First-principles data

| compound | symmetry | system | functional | remark | adsorption energy per N atom relative to ½ N$_{2}$ (negative = bound, no ZPE) [eV] |
|---|---|---|---|---|---|
| Cu | Fm-3m | free-standing 3.1 nm thick (111) film, 15 atomic layers, with 9 N atoms/nm² adsorbed in an ordered layer on the top face | r2SCAN | not checked against measurements; the adsorbed layer is unstable against desorbing as molecules | 1.91 |
| RuAl (ruthenium aluminide) | Pm-3m | isolated 1.12 nm thick (111) slab, 13 atomic layers, both faces Al-terminated, with 6.5 N atoms/nm² adsorbed in an ordered layer on the top face | r2SCAN | not checked against measurements; the adsorbed layer is unstable against desorbing as molecules | 0.06 |
| Rh (rhodium) | Fm-3m | isolated 1.76 nm thick (111) slab, 8 atomic layers, with 8 N atoms/nm² adsorbed in an ordered layer on the top face | r2SCAN | not checked against measurements; magnetic here, unlike the bulk, perhaps spuriously; the adsorbed layer is unstable against desorbing as molecules; for the clean film: the relaxation wasn't fully converged | 0.03 |
| NiAl (nickel monoaluminide) | Pm-3m | isolated 0.72 nm thick (100) slab, 5 atomic layers, both faces Al-terminated, with 6.1 N atoms/nm² adsorbed in an ordered layer on the top face | PBEsol on rescaled r2SCAN geometries | not checked against measurements | -1.31 |
| Ru (ruthenium) | P6$_{3}$/mmc | isolated 0.64 nm thick (0001) slab, 3 atomic layers, with 7.9 N atoms/nm² adsorbed in an ordered layer on the top face | r2SCAN | not checked against measurements | -0.43 |
| Mo (molybdenum) | Im-3m | isolated 1.12 nm thick (110) slab, 5 atomic layers, with 7.1 N atoms/nm² adsorbed in an ordered layer on the top face | r2SCAN | not checked against measurements | -1.65 |
| Al$_{3}$Sc (scandium trialuminide) | Pm-3m | isolated 1.89 nm thick (111) slab, 8 atomic layers, with 3.5 N atoms/nm² adsorbed in an ordered layer on the top face | r2SCAN | not checked against measurements | -1.42 |
| Ir (iridium) | Fm-3m | isolated 0.68 nm thick (110) slab, 5 atomic layers, with 9.5 N atoms/nm² adsorbed in an ordered layer on the top face | RPBE on rescaled r2SCAN geometries | not checked against measurements | 0.91 |
| NiSi | Pnma | free-standing 0.77 nm thick (100) film, 12 atomic layers, both faces Si-terminated and cut 0.87 Å above the next Ni layer, with 5.4 N atoms/nm² adsorbed in an ordered layer on the top face | PBEsol on rescaled r2SCAN geometries | not checked against measurements; partly reconstructed from the ideal cut | -0.29 |